Sb2 Se2 Te1 [C2/m] was studied in BEEF-vdW (remark: doubtful: the gap is so narrow that the bands may be inverted), where its average electron effective mass equals 0.12 m_e. Within r2SCAN+D4+SOC, BaPo [Fm-3m] is found to have an average electron effective mass of 0.35 m_e. Within WC, I3 K2 Rb1 [P-3m1] is found to have an average electron effective mass of 0.33 m_e. Mg2 O6 Ti1 Zr1 [R3] was studied in PBEsol, where its average electron effective mass equals 3.99 m_e. Be1 Mg1 P4 Si2 [I-4] was studied in r2SCAN, where its average electron effective mass equals 0.38 m_e. Within PBEsol+D3(BJ)+SOC, AsSeCl [P3m1] is found to have an average electron effective mass of 0.29 m_e. Within TASK, In1 Se3 Y1 [R3c] is found to have an average electron effective mass of 0.46 m_e. Hg1 Mg1 Te2 [Pmn2_1] was studied in WC, where its average electron effective mass equals 0.07 m_e.